compound & system & method & remark & result \\
\hline
α-cristobalite SiO$_{2}$ cut along the (101) plane and hydroxylated to 4.9 Q³ Si–OH groups per nm² & etch step (*O)ZrF3 + HCl(g) → *OH + ZrClF3(g) (HCl breaking the last Zr-O back bond; once the site has reacted with 2 HF; Zr in place of the reacting Si atom; the site also has a dative bond to *OH), periodic slab with a lateral area of 1.63 nm² & transition-state theory on HSE06-D3(BJ)//r²SCAN+rVV10 with a ωB97M-V cluster correction & r2SCAN+rVV10 missed its lab check on barriers; the products lie above the transition state & log10 of the rate of crossing the barrier in s⁻¹ (from the gas at 1 Torr, per free site, 25 °C) -1.1; log10 of the rate of crossing the barrier in s⁻¹ (from the gas at 1 Torr, per free site, 250 °C) 0.2; log10 of the rate of crossing the barrier in s⁻¹ (from the gas at 1 Torr, per free site, 600 °C) 1.0; log10 of the rate constant of crossing the barrier in s⁻¹ (from the adsorbed state, 25 °C) 4.4; log10 of the rate constant of crossing the barrier in s⁻¹ (from the adsorbed state, 250 °C) 7.7; log10 of the rate constant of crossing the barrier in s⁻¹ (from the adsorbed state, 600 °C) 9.5 \\
Ge(111) surface with each topmost Ge atom bonded to one H atom & etch step (*Ge)SiH2F + HCl(g) → *GeH + SiH2ClF(g) (HCl breaking the last Si-Ge back bond), periodic slab with a lateral area of 1.25 nm² & transition-state theory on RPBE//r²SCAN+rVV10 & r2SCAN+rVV10 missed its lab check on barriers & log10 of the rate of crossing the barrier in s⁻¹ (from the gas at 1 Torr, per free site, 25 °C) -21.0; log10 of the rate of crossing the barrier in s⁻¹ (from the gas at 1 Torr, per free site, 250 °C) -11.0; log10 of the rate of crossing the barrier in s⁻¹ (from the gas at 1 Torr, per free site, 600 °C) -5.6 \\